Relaxed structures from a DFT study of these cases:
- an O vacancy with added H near the interface of Al2SiO5 on GaN(0001)
- an O vacancy near the interface of Al2SiO5 on GaN(0001)

They can include metastable forms and reference structures, such as a clean host or a free molecule. Learned potentials proposed many of the starting structures, and made any amorphous part.

A periodic cell (Al30Ga75H5N75O75Si15, charge +3), relaxed in r2SCAN:
275
Lattice="11.4785 0 0 -0.4415 11.47 0 0.5053 -0.5656 23.5528" pbc="T T T"
N 3.583 0.914 0.035
N 0.981 10.125 0.04
N 0.468 1.656 0.076
N 2.699 3.953 0.084
N 8.071 5.541 0.082
N 10.269 7.834 0.057
N 7.227 8.6 0.055
N 9.373 10.862 0.086
Ga 8.448 0.704 0.517
Ga 5.38 1.488 0.492
Ga 3.63 7.518 0.55
Ga 7.563 3.731 0.575
Ga 4.512 4.502 0.571
Ga 1.416 5.284 0.63
Ga 9.869 6 0.618
Ga 6.692 6.816 0.631
Ga 5.839 9.824 0.576
Ga 2.801 10.547 0.6
Ga 2.245 2.186 0.695
Ga 10.693 2.991 0.68
Ga 0.572 8.32 0.653
Ga 8.932 9.069 0.728
Ga -0.338 11.368 0.725
N 8.469 0.675 2.5
N 5.398 1.438 2.484
N 7.596 3.731 2.541
N 3.616 7.546 2.547
N 5.845 9.869 2.544
N 2.293 2.182 2.625
N 10.69 2.967 2.624
N 4.514 4.483 2.555
N 1.426 5.281 2.589
N 9.824 6.026 2.584
N 6.724 6.797 2.596
N 0.559 8.319 2.594
N 8.947 9.086 2.65
N 2.754 10.605 2.566
N -0.347 11.366 2.646
Ga 6.712 0.176 3.173
Ga 3.645 0.912 3.192
Ga 8.908 2.454 3.185
Ga 5.831 3.216 3.171
Ga 2.753 3.986 3.192
Ga 11.144 4.758 3.223
Ga 8.047 5.515 3.193
Ga 4.946 6.273 3.17
Ga 1.881 7.05 3.234
Ga 10.275 7.804 3.235
Ga 7.157 8.582 3.208
Ga 4.077 9.327 3.177
Ga 1.001 10.1 3.237
Ga 9.351 10.883 3.229
Ga 0.532 1.684 3.257
N 6.724 0.17 5.147
N 4.951 6.276 5.145
N 3.636 0.916 5.163
N 0.541 1.679 5.213
N 8.924 2.451 5.16
N 5.839 3.218 5.151
N 2.748 3.978 5.168
N 11.147 4.75 5.182
N 8.053 5.509 5.173
N 1.874 7.051 5.194
N 10.276 7.816 5.196
N 7.164 8.58 5.175
N 4.076 9.336 5.156
N 0.99 10.105 5.197
N 9.369 10.876 5.185
Ga 11.577 -0.108 5.832
Ga 8.488 0.669 5.791
Ga 5.393 1.437 5.773
Ga 2.316 2.193 5.8
Ga 10.694 2.965 5.782
Ga 7.602 3.722 5.776
Ga 4.512 4.5 5.767
Ga 1.437 5.262 5.793
Ga 9.826 6.029 5.782
Ga 6.709 6.788 5.76
Ga 3.649 7.553 5.79
Ga 0.563 8.329 5.831
Ga 8.935 9.086 5.796
Ga 5.834 9.854 5.781
Ga 2.757 10.605 5.81
N 5.384 1.442 7.743
N 4.508 4.501 7.75
N 6.707 6.783 7.736
N 11.571 -0.117 7.816
N 8.506 0.662 7.763
N 2.311 2.186 7.785
N 10.704 2.965 7.756
N 7.608 3.715 7.792
N 1.439 5.267 7.761
N 9.838 6.034 7.753
N 3.66 7.546 7.76
N 0.583 8.342 7.809
N 8.946 9.077 7.767
N 5.836 9.859 7.754
N 2.752 10.599 7.793
Ga 6.724 0.183 8.341
Ga 5.801 3.219 8.335
Ga 8.061 5.545 8.286
Ga 7.168 8.571 8.341
Ga 3.638 0.903 8.402
Ga 0.532 1.676 8.381
Ga 8.965 2.429 8.352
Ga 2.748 3.984 8.37
Ga 11.158 4.748 8.353
Ga 4.955 6.269 8.399
Ga 1.906 7.047 8.387
Ga 10.291 7.822 8.38
Ga 4.077 9.321 8.401
Ga 9.358 10.845 8.44
Ga 1 10.125 8.477
N 6.717 0.219 10.283
N 11.168 4.747 10.328
N 8.072 5.532 10.286
N 10.336 7.805 10.345
N 7.162 8.546 10.287
N 3.642 0.903 10.387
N 0.499 1.676 10.354
N 8.961 2.455 10.396
N 5.815 3.24 10.367
N 2.74 3.98 10.351
N 4.964 6.237 10.417
N 1.942 7.04 10.358
N 4.088 9.294 10.377
N 9.308 10.84 10.444
N 0.998 10.16 10.529
Ga 7.609 3.74 10.574
Ga 5.867 9.868 10.84
Ga 5.399 1.429 10.948
Ga 2.279 2.179 10.865
Ga 1.445 5.278 10.928
Ga 9.847 6.033 10.851
Ga 6.744 6.785 10.895
Ga 8.43 0.676 11.02
Ga 10.726 2.992 10.979
Ga 4.473 4.475 11.031
Ga 0.621 8.314 10.966
Ga 8.918 9.005 11.033
Ga 11.493 -0.073 11.056
Ga 3.676 7.537 11.059
Ga 2.837 10.587 11.13
H 8.904 8.569 12.504
O 6.125 10.267 12.576
O 2.193 2.094 12.734
O 9.728 5.678 12.718
O 5.374 1.688 12.837
O 1.217 5.5 12.841
O 6.848 6.577 12.786
O 1.164 8.175 12.784
O 11.066 0.445 12.89
O 8.269 1.006 12.912
O 11.084 3.197 12.889
O 4.111 4.12 12.905
O 3.462 10.426 12.874
O 3.785 7.161 13.027
Al 11.16 4.874 13.432
Al 0.597 1.814 13.521
Al 3.787 2.241 13.585
Al 8.321 6.155 13.711
Al 6.762 1.25 13.838
Al 2.139 6.723 13.791
Al 9.57 0.206 13.921
Al 5.454 7.104 13.851
Si 6.537 9.939 14.055
O 8.175 10.105 14.081
Si 0.638 8.897 14.164
O 10.614 9.317 14.253
O 1.502 10.205 14.438
Si 3.002 10.799 14.362
Si 4.17 4.708 14.454
O 3.484 0.89 14.629
O 5.949 8.574 14.621
O 5.429 5.62 14.76
H 7.861 3.795 14.873
O 8.463 4.649 14.875
O 8.731 7.29 14.856
O 6.475 -0.199 14.952
O 7.059 2.558 14.982
Al 9.127 8.912 15.018
O 3.998 3.232 15.136
O 2.869 5.53 15.066
O 1.039 7.549 15.073
O 0.765 1.725 15.19
O 11.037 5.251 15.188
O 9.613 0.863 15.479
O 3.683 10.292 15.831
Si 9.668 4.789 16.023
Al 11.509 6.745 16.467
O 8.927 9.658 16.512
Al 5.645 -0.339 16.649
Al 1.046 0.799 16.562
Si 6.614 2.477 16.551
O 5.27 1.53 16.703
O 10.024 3.352 16.695
Al 3.535 2.433 16.769
O 0.77 10.554 16.802
O 1.78 3.523 16.925
Al 2.77 5.077 17.009
O 9.677 6.064 17.021
Al 9.449 1.431 17.081
O 6.579 3.933 17.165
O 2.672 0.965 17.285
O 7.672 1.573 17.431
O 1.426 6.197 17.406
O 11.106 8.173 17.364
Al 2.676 10.635 17.377
Al 11.678 3.246 17.587
O 4.006 3.892 17.745
O 3.854 6.601 17.673
O 6.697 6.752 17.715
O 6.541 10.192 17.661
O 11.302 1.412 17.832
Si 0.361 9.444 17.932
Si 8.177 9.832 17.876
O 2 9.065 18.169
O 4.225 10.855 18.198
Al 8.384 6.733 18.282
O 9.268 -0.128 18.398
Si 5.305 6.904 18.495
Al 2.387 7.338 18.46
Al 5.567 4.102 18.598
O 8.393 8.485 18.747
O 11.249 4.149 18.988
O 11.201 10.246 19.139
O 9.162 2.538 19.183
O 4.966 8.334 19.181
Al 5.436 10.08 19.207
Al 10.75 0.224 19.285
O 8.765 5.291 19.295
Al 7.556 1.7 19.359
O 5.355 5.601 19.537
O 6.22 2.811 19.589
Si 9.735 4.059 19.581
O 7.028 0.072 19.959
O 2.046 6.944 20.054
O 10.681 0.93 20.934
O 5.325 10.001 21.076
O 10.14 3.731 21.192
O 1.714 -0.391 21.288
O 7.729 2.008 21.272
O 1.423 2.562 21.306
O 2.317 4.723 21.317
O 9.363 7.314 21.277
O 6.335 7.506 21.335
O 8.02 9.849 21.321
O 4.628 2.635 21.386
O 0.217 8.628 21.437
O 2.91 9.024 21.365
Si 6.261 2.941 21.489
O 6.703 4.486 21.473
Al 5.667 5.877 21.505
O 0.224 5.989 21.453
Si 2.426 6.349 21.499
O 4.05 6.682 21.498
Si 6.728 10.781 21.476
Al 9.46 2.12 21.64
Al 0.456 4.218 21.6
Al 4.589 8.438 21.579
Al 7.911 8.138 21.713
Al 0.846 0.989 21.776
Al 3.061 3.203 21.785
Si 10.848 7.298 21.845
Si 1.499 9.575 21.815
H 4.036 0.345 22.567
H 8.527 4.989 22.613
H 9.886 10.219 22.619
N 7.17 -0.35 23.249
N 6.33 2.678 23.394
N 2.306 6.511 23.371
N 9.461 1.923 23.491
N 11.678 4.152 23.524
N 5.472 5.708 23.529
N 4.618 8.729 23.518

A periodic cell (Al30Ga75H5N75O75Si15, charge +3), relaxed in r2SCAN:
275
Lattice="11.4785 0 0 -0.4415 11.47 0 0.5053 -0.5656 23.5528" pbc="T T T"
N 3.585 0.913 0.036
N 0.982 10.124 0.041
N 0.47 1.654 0.075
N 2.702 3.95 0.084
N 8.072 5.54 0.082
N 10.27 7.833 0.058
N 7.228 8.598 0.055
N 9.373 10.861 0.087
Ga 8.45 0.702 0.519
Ga 5.382 1.486 0.493
Ga 7.565 3.731 0.577
Ga 4.514 4.502 0.574
Ga 1.417 5.281 0.63
Ga 9.87 5.998 0.619
Ga 6.693 6.815 0.633
Ga 3.631 7.516 0.553
Ga 5.84 9.822 0.579
Ga 2.803 10.546 0.602
Ga 2.247 2.184 0.696
Ga 10.695 2.99 0.681
Ga 0.573 8.319 0.655
Ga 8.933 9.068 0.729
Ga -0.337 11.367 0.726
N 8.471 0.676 2.502
N 5.4 1.439 2.485
N 7.597 3.733 2.542
N 3.618 7.547 2.55
N 5.847 9.87 2.546
N 2.295 2.183 2.626
N 10.693 2.968 2.624
N 4.516 4.485 2.557
N 1.428 5.282 2.589
N 9.826 6.028 2.585
N 6.726 6.798 2.598
N 0.561 8.32 2.596
N 2.756 10.606 2.568
N -0.345 11.366 2.648
N 8.948 9.087 2.651
Ga 6.714 0.177 3.175
Ga 3.647 0.913 3.194
Ga 8.91 2.456 3.186
Ga 5.833 3.218 3.173
Ga 2.755 3.988 3.193
Ga 11.146 4.76 3.223
Ga 8.049 5.518 3.196
Ga 4.949 6.275 3.174
Ga 1.884 7.051 3.236
Ga 10.277 7.806 3.237
Ga 7.159 8.583 3.212
Ga 4.079 9.328 3.181
Ga 1.003 10.101 3.24
Ga 9.353 10.883 3.232
Ga 0.534 1.685 3.258
N 6.726 0.174 5.15
N 4.955 6.281 5.149
N 3.639 0.919 5.166
N 0.544 1.682 5.213
N 8.927 2.455 5.161
N 5.841 3.222 5.153
N 2.75 3.982 5.168
N 11.15 4.754 5.182
N 8.055 5.515 5.175
N 1.877 7.055 5.196
N 10.277 7.821 5.198
N 7.166 8.584 5.178
N 4.08 9.34 5.159
N 0.994 10.108 5.199
N 9.372 10.878 5.188
Ga 11.58 -0.105 5.833
Ga 8.491 0.674 5.792
Ga 5.396 1.441 5.775
Ga 2.319 2.197 5.801
Ga 10.698 2.969 5.783
Ga 7.605 3.728 5.776
Ga 4.515 4.505 5.769
Ga 1.44 5.266 5.795
Ga 9.829 6.034 5.783
Ga 6.713 6.795 5.768
Ga 3.652 7.558 5.796
Ga 0.565 8.332 5.834
Ga 8.935 9.089 5.803
Ga 5.837 9.857 5.787
Ga 2.761 10.607 5.814
N 5.387 1.449 7.746
N 6.711 6.795 7.746
N 11.576 -0.113 7.816
N 8.511 0.671 7.763
N 2.314 2.192 7.786
N 10.709 2.972 7.755
N 7.612 3.724 7.79
N 4.51 4.509 7.751
N 1.443 5.274 7.762
N 9.842 6.04 7.751
N 3.665 7.554 7.767
N 0.586 8.347 7.81
N 8.944 9.082 7.776
N 5.841 9.866 7.76
N 2.757 10.602 7.798
Ga 6.73 0.19 8.34
Ga 8.969 2.439 8.349
Ga 5.805 3.229 8.333
Ga 8.066 5.554 8.289
Ga 3.639 0.907 8.4
Ga 0.534 1.682 8.38
Ga 2.751 3.991 8.372
Ga 11.161 4.756 8.355
Ga 4.96 6.275 8.406
Ga 1.909 7.053 8.39
Ga 10.294 7.827 8.383
Ga 7.168 8.581 8.364
Ga 4.086 9.327 8.413
Ga 9.362 10.852 8.439
Ga 1.004 10.129 8.479
N 6.726 0.236 10.28
N 11.171 4.757 10.326
N 8.08 5.543 10.283
N 10.339 7.813 10.346
N 7.156 8.564 10.323
N 3.641 0.906 10.386
N 0.501 1.683 10.353
N 8.967 2.47 10.392
N 5.819 3.255 10.365
N 2.743 3.986 10.353
N 4.97 6.244 10.422
N 1.946 7.047 10.361
N 4.103 9.304 10.393
N 9.314 10.851 10.441
N 1.001 10.164 10.531
Ga 7.614 3.754 10.575
Ga 5.397 1.446 10.924
Ga 2.28 2.185 10.864
Ga 1.446 5.284 10.933
Ga 9.85 6.043 10.867
Ga 6.752 6.786 10.912
Ga 5.873 9.899 10.878
Ga 8.444 0.694 11.01
Ga 10.732 3.003 10.979
Ga 4.474 4.484 11.036
Ga 0.623 8.317 10.972
Ga 8.93 9.016 11.04
Ga 11.498 -0.067 11.056
Ga 3.68 7.541 11.065
Ga 2.838 10.59 11.135
H 8.925 8.6 12.51
O 6.112 10.436 12.613
O 2.192 2.088 12.733
O 9.741 5.694 12.721
O 5.362 1.694 12.819
O 1.217 5.494 12.842
O 6.849 6.517 12.79
O 1.161 8.172 12.79
O 11.073 0.44 12.893
O 8.294 1.034 12.909
O 11.089 3.196 12.886
O 4.107 4.113 12.91
O 3.454 10.389 12.88
O 3.783 7.137 13.026
Al 11.154 4.873 13.442
Al 0.597 1.814 13.52
Al 3.78 2.235 13.582
Al 6.733 1.136 13.757
Al 8.314 6.067 13.761
Al 2.133 6.715 13.795
Al 5.46 7.064 13.836
Al 9.579 0.21 13.924
Si 6.539 9.944 14.056
O 8.173 10.107 14.07
Si 0.632 8.886 14.173
O 10.608 9.302 14.264
O 1.49 10.201 14.445
Si 2.995 10.78 14.364
Si 4.158 4.698 14.46
O 5.925 8.571 14.545
O 3.501 0.872 14.614
H 7.629 3.328 14.797
O 8.491 4.591 14.837
O 5.416 5.604 14.778
O 8.66 7.298 14.837
O 6.484 -0.21 14.985
O 7.032 2.5 14.964
Al 9.113 8.897 15.011
O 3.991 3.217 15.138
O 2.858 5.517 15.073
O 1.038 7.54 15.079
O 0.771 1.714 15.189
O 11.062 5.233 15.2
O 9.605 0.87 15.482
O 3.676 10.276 15.836
Si 9.639 4.761 15.974
Al 11.488 6.713 16.466
O 8.907 9.661 16.498
Al 1.035 0.784 16.562
Si 6.592 2.451 16.588
Al 5.632 -0.361 16.661
O 5.26 1.511 16.694
O 10.03 3.342 16.698
Al 3.502 2.437 16.773
O 0.758 10.54 16.806
O 1.786 3.51 16.925
Al 2.765 5.077 17.009
O 9.665 6.042 16.992
Al 9.461 1.453 17.083
O 6.56 3.921 17.142
O 2.665 0.952 17.278
O 7.672 1.563 17.427
O 1.416 6.183 17.412
O 11.096 8.153 17.359
Al 2.663 10.621 17.381
Al 11.674 3.247 17.577
O 4.003 3.888 17.747
O 3.844 6.597 17.676
O 6.685 6.736 17.707
O 6.532 10.185 17.668
O 11.302 1.403 17.834
Si 0.347 9.425 17.93
Si 8.172 9.825 17.872
Al 8.384 6.716 18.249
O 1.988 9.052 18.171
O 4.212 10.844 18.205
O 9.261 -0.138 18.401
Si 5.299 6.899 18.495
Al 2.372 7.327 18.462
Al 5.564 4.103 18.596
O 8.389 8.468 18.728
O 11.256 4.14 18.99
O 11.188 10.229 19.139
O 9.165 2.53 19.17
O 4.966 8.328 19.183
Al 5.429 10.074 19.214
Al 10.745 0.212 19.285
O 8.765 5.283 19.281
Al 7.562 1.693 19.368
O 5.35 5.597 19.539
O 6.226 2.809 19.575
Si 9.737 4.053 19.571
O 7.023 0.071 19.965
O 2.044 6.942 20.059
O 10.68 0.926 20.933
O 5.324 9.996 21.08
O 10.137 3.727 21.186
O 1.712 -0.396 21.285
O 7.732 2.012 21.269
O 1.426 2.558 21.305
O 2.317 4.72 21.318
O 9.363 7.309 21.279
O 6.334 7.503 21.338
O 8.018 9.843 21.317
O 4.632 2.636 21.38
O 0.218 8.624 21.439
O 2.911 9.022 21.367
Si 6.264 2.941 21.495
O 6.704 4.485 21.47
Al 5.666 5.875 21.507
O 0.223 5.984 21.455
Si 2.426 6.346 21.503
O 4.049 6.678 21.501
Si 6.727 10.775 21.479
Al 9.464 2.118 21.644
Al 0.455 4.214 21.595
Al 4.589 8.434 21.584
Al 7.911 8.132 21.712
Al 0.846 0.986 21.774
Al 3.062 3.2 21.785
Si 10.848 7.294 21.846
Si 1.499 9.572 21.816
H 4.038 0.342 22.568
H 8.529 4.988 22.613
H 9.886 10.218 22.62
N 7.172 -0.351 23.249
N 6.332 2.677 23.394
N 2.306 6.509 23.373
N 9.462 1.922 23.493
N 11.679 4.149 23.522
N 5.474 5.706 23.531
N 4.619 8.727 23.521

A periodic cell (Al30Ga75H5N75O75Si15, charge +3), relaxed in r2SCAN:
275
Lattice="11.4785 0 0 -0.4415 11.47 0 0.5053 -0.5656 23.5528" pbc="T T T"
N 3.586 0.918 0.032
N 7.232 8.609 0.05
N 0.983 10.13 0.038
N 0.47 1.66 0.065
N 2.708 3.953 0.072
N 8.075 5.548 0.082
N 10.273 7.84 0.051
N 9.374 10.868 0.081
Ga 8.449 0.71 0.509
Ga 5.383 1.495 0.488
Ga 7.566 3.737 0.573
Ga 4.518 4.508 0.567
Ga 1.421 5.282 0.622
Ga 9.875 6.003 0.612
Ga 6.698 6.824 0.629
Ga 3.636 7.52 0.553
Ga 0.576 8.323 0.65
Ga 5.844 9.832 0.575
Ga 2.803 10.551 0.6
Ga 2.246 2.189 0.688
Ga 10.694 2.995 0.671
Ga 8.937 9.074 0.725
Ga -0.336 11.374 0.719
N 8.473 0.676 2.496
N 5.402 1.439 2.481
N 7.6 3.732 2.539
N 3.621 7.545 2.548
N 5.85 9.87 2.544
N 2.297 2.183 2.62
N 10.694 2.968 2.617
N 4.519 4.484 2.552
N 1.432 5.28 2.584
N 9.831 6.027 2.58
N 6.73 6.798 2.595
N 0.565 8.318 2.591
N 8.952 9.086 2.648
N 2.758 10.605 2.566
N -0.343 11.367 2.643
Ga 6.717 0.177 3.171
Ga 3.649 0.913 3.19
Ga 8.913 2.455 3.182
Ga 5.836 3.217 3.171
Ga 2.758 3.986 3.19
Ga 11.149 4.758 3.22
Ga 8.054 5.516 3.191
Ga 4.953 6.272 3.171
Ga 1.886 7.048 3.232
Ga 10.281 7.803 3.234
Ga 7.163 8.582 3.208
Ga 4.082 9.326 3.177
Ga 1.004 10.099 3.235
Ga 9.356 10.884 3.227
Ga 0.535 1.685 3.253
N 6.729 0.165 5.147
N 4.959 6.27 5.147
N 3.641 0.913 5.164
N 0.546 1.676 5.211
N 8.93 2.447 5.159
N 5.845 3.214 5.153
N 2.754 3.975 5.168
N 11.154 4.746 5.182
N 8.062 5.505 5.171
N 1.88 7.046 5.194
N 10.283 7.811 5.196
N 7.17 8.574 5.176
N 4.082 9.331 5.157
N 0.994 10.1 5.196
N 9.374 10.872 5.185
Ga 11.583 -0.112 5.831
Ga 8.493 0.666 5.791
Ga 5.399 1.432 5.774
Ga 2.32 2.19 5.8
Ga 10.7 2.961 5.784
Ga 7.61 3.719 5.776
Ga 4.519 4.495 5.77
Ga 1.443 5.257 5.796
Ga 9.832 6.025 5.786
Ga 6.719 6.781 5.762
Ga 3.655 7.547 5.792
Ga 0.57 8.324 5.834
Ga 8.941 9.081 5.796
Ga 5.84 9.847 5.782
Ga 2.761 10.598 5.808
N 5.39 1.433 7.746
N 6.719 6.768 7.739
N 11.579 -0.124 7.816
N 8.51 0.657 7.764
N 2.315 2.181 7.786
N 10.711 2.96 7.758
N 7.617 3.71 7.792
N 4.516 4.493 7.756
N 1.448 5.259 7.767
N 9.845 6.028 7.759
N 3.669 7.533 7.765
N 0.593 8.332 7.814
N 8.953 9.069 7.767
N 5.844 9.843 7.756
N 2.756 10.587 7.791
Ga 6.73 0.167 8.339
Ga 5.814 3.211 8.335
Ga 8.072 5.534 8.303
Ga 7.178 8.554 8.346
Ga 3.639 0.891 8.395
Ga 0.536 1.669 8.385
Ga 8.97 2.423 8.355
Ga 2.756 3.975 8.377
Ga 11.166 4.742 8.36
Ga 4.97 6.26 8.403
Ga 1.915 7.036 8.395
Ga 10.299 7.817 8.386
Ga 4.083 9.31 8.402
Ga 9.364 10.838 8.438
Ga 1.005 10.117 8.483
N 6.716 0.192 10.283
N 11.18 4.743 10.334
N 8.089 5.517 10.31
N 7.172 8.518 10.291
N 3.634 0.881 10.376
N 0.503 1.67 10.359
N 8.969 2.445 10.398
N 5.828 3.227 10.369
N 2.754 3.967 10.366
N 4.984 6.223 10.43
N 1.957 7.025 10.374
N 10.348 7.807 10.35
N 4.092 9.276 10.381
N 9.312 10.832 10.436
N 1 10.15 10.54
Ga 7.621 3.727 10.604
Ga 5.877 9.841 10.837
Ga 5.391 1.41 10.917
Ga 2.284 2.162 10.868
Ga 1.455 5.263 10.948
Ga 9.867 6.037 10.871
Ga 6.763 6.764 10.935
Ga 8.431 0.664 11.006
Ga 10.732 2.99 10.988
Ga 4.49 4.462 11.024
Ga 0.633 8.303 10.977
Ga 8.925 9.001 11.041
Ga 11.49 -0.079 11.063
Ga 3.697 7.517 11.058
Ga 2.842 10.569 11.139
H 8.884 8.605 12.517
O 6.12 10.14 12.588
O 2.195 2.088 12.741
O 9.805 5.773 12.736
O 5.314 1.629 12.79
O 6.842 6.495 12.841
O 1.207 8.155 12.797
O 11.04 0.456 12.891
O 8.216 0.972 12.884
O 11.095 3.212 12.89
O 4.165 4.145 12.935
O 1.258 5.478 12.864
O 3.453 10.374 12.888
O 3.848 7.085 13.095
Al 0.584 1.817 13.524
Al 11.175 4.886 13.465
Al 3.779 2.176 13.595
Al 6.702 1.212 13.806
Al 8.381 6.127 13.78
Al 2.149 6.729 13.805
Al 9.526 0.245 13.912
Al 5.509 7.109 13.878
Si 6.527 9.908 14.085
O 8.159 10.136 14.124
Si 0.643 8.877 14.17
O 10.606 9.24 14.228
O 1.464 10.216 14.422
Si 2.985 10.76 14.372
Si 4.088 4.646 14.476
O 3.494 0.847 14.645
O 5.932 8.556 14.695
O 8.533 4.718 14.849
O 6.412 -0.233 14.936
O 6.881 2.495 14.912
O 5.431 5.551 14.919
O 8.569 7.388 14.864
O 2.883 5.54 15.103
O 1.075 7.556 15.095
Al 9.126 8.951 15.053
O 0.79 1.733 15.188
O 3.937 3.193 15.157
O 11.111 5.262 15.222
O 9.613 0.921 15.456
H 5.992 5.202 15.682
O 3.642 10.256 15.849
Si 9.654 4.809 15.967
Si 6.564 2.506 16.465
Al 11.5 6.733 16.48
O 8.995 9.747 16.538
Al 5.604 -0.329 16.645
Al 1.017 0.805 16.567
O 10.041 3.393 16.712
O 5.237 1.54 16.765
Al 3.51 2.423 16.832
O 0.745 10.557 16.794
Al 9.439 1.56 17.027
O 1.767 3.528 16.954
O 6.423 4.013 17.01
O 9.692 6.087 16.997
Al 2.739 5.075 17.076
O 2.637 0.96 17.313
O 7.67 1.703 17.39
O 1.417 6.209 17.439
O 11.097 8.175 17.36
Al 2.644 10.632 17.391
Al 11.662 3.276 17.611
O 6.528 10.234 17.635
O 3.845 6.612 17.68
O 6.677 6.738 17.653
O 11.279 1.437 17.826
O 3.968 3.897 17.794
Si 0.32 9.46 17.93
Si 8.167 9.886 17.867
Al 8.387 6.752 18.223
O 1.962 9.084 18.197
O 4.197 10.849 18.201
O 9.196 -0.068 18.431
Si 5.309 6.92 18.484
Al 2.374 7.364 18.472
Al 5.561 4.123 18.577
O 8.348 8.503 18.698
O 11.254 4.171 19.026
O 11.141 10.274 19.12
O 9.168 2.563 19.19
O 4.99 8.351 19.159
Al 5.429 10.104 19.201
Al 10.708 0.267 19.266
Al 7.565 1.705 19.319
O 8.752 5.314 19.262
O 6.254 2.85 19.54
O 5.376 5.62 19.524
Si 9.724 4.09 19.585
O 6.986 0.095 19.95
O 2.053 6.954 20.063
O 10.678 0.954 20.927
O 5.319 10.007 21.075
O 10.116 3.761 21.202
O 1.714 -0.388 21.279
O 7.721 2.01 21.256
O 1.429 2.568 21.294
O 2.321 4.73 21.312
O 9.365 7.335 21.268
O 6.337 7.52 21.336
O 8.01 9.869 21.302
O 4.643 2.658 21.351
O 0.22 5.996 21.448
O 0.221 8.636 21.429
O 2.916 9.029 21.369
Si 6.274 2.955 21.48
O 6.717 4.498 21.466
Al 5.679 5.888 21.504
Si 2.438 6.354 21.503
O 4.06 6.687 21.494
Si 6.716 10.798 21.466
Al 9.453 2.137 21.629
Al 0.452 4.226 21.581
Al 4.594 8.447 21.59
Al 7.913 8.157 21.706
Al 0.845 0.996 21.762
Al 3.069 3.209 21.771
Si 10.849 7.308 21.838
Si 1.502 9.582 21.811
H 4.038 0.342 22.563
H 8.532 4.993 22.613
H 9.889 10.225 22.614
N 7.169 -0.342 23.243
N 6.332 2.685 23.386
N 2.312 6.514 23.369
N 9.46 1.93 23.482
N 11.683 4.156 23.514
N 5.48 5.713 23.527
N 4.621 8.733 23.523
